Simulation summary

## gaseous Zr(OH)
r²SCAN-D4//PBE0-D3(BJ) results
energy of the quartet relative to the doublet: 1.7 kJ/mol

## gaseous CoCp2
ωB97M-V//ωB97X-D3(BJ) results
energy of the quartet relative to the doublet: 6.2 kJ/mol

## gaseous Ni(CH3N(CH3)CH2C(CH3)O)(dmap), dmap: 1-dimethylamino-2-propoxide
ωB97M-V//ωB97X-D3(BJ) results
energy of the quartet relative to the doublet: 46.0 kJ/mol

## gaseous Ni(CH3N(CH3)CH2CH(CH2)O)(dmap), dmap: 1-dimethylamino-2-propoxide
PBE0-D3(BJ)//ωB97X-D3(BJ) results
energy of the quartet relative to the doublet: 8.2 kJ/mol